Simulation summary

crystal, symmetry, case, method, remark, result, lab value
CuAgSc4, "P4/mmm, No. 123", "gold-for-copper substitution (AuCu), 1/4 substitution", r²SCAN, doubtful, substitution energy -1.39 eV, -
beta-BiCsS2, -, -, HSE12s, -, "calculated direct gap Eg,dir 2.489 eV", "band gap = 1.43 eV (β, CsSbS2 type)"
Y4BiS3, Cmmm, -, PBEsol, -, N(E) within ~0.4 eV of EF 0.377 states/eV per atom, -
Mg2AgGaSe4, I-42m, -, LDA, -, mean atomic volume 24.8 Å^3/atom, -
ZnCu2CaBa2O6, "P4/mmm, No. 123", -, PBEsol, without LO-TO splitting, top zone-centre optical mode 766 cm⁻¹, -
NiFeSr2O6, "Fm-3m, No. 225", "neutral oxygen vacancy (VO), periodic cell with 40 atoms", r²SCAN, -, maximum local spin moment 2.937 Bohr magnetons, -
Al2Sr3O6 (101) surface, "I4/mmm, No. 139", slab thickness = 3.7 Å, HSE06, -, calculated bandgap 3.98 eV, bulk Al2Sr3O6 (Pa-3): band gap = 6.3 eV
Ba2SeTe, R-3m, "(11-20) surface, 9.5 Å film", r²SCAN, -, surface energy σ 0.58 J m-2, -
Pt3CaB, "P-6m2, No. 187", "neutral oxygen interstitial (O_i), 30-atom supercell, referenced to the pure elements", PBEsol, -, formation energy E_f -0.41 eV, -
CoScGe (10-10) surface, "P-62m, No. 189", slab thickness = 11.0 Å, r²SCAN, -, calculated bandgap 0.00 eV, -
V2SrO6, "C2/m, No. 12", -, r²SCAN, -, lattice parameter a 9.293 Å; b-axis length 3.635 Å; c 7.394 Å; density 4.026 g/cm^3; avg. NN distance rNN 1.802 Å; conventional unit-cell parameter β 109.4 degrees, -
GaZr2Y (001) surface, "Cmcm, No. 63", slab thickness = 8.3 Å, r²SCAN, -, surface energy σ 1.43 J m-2, -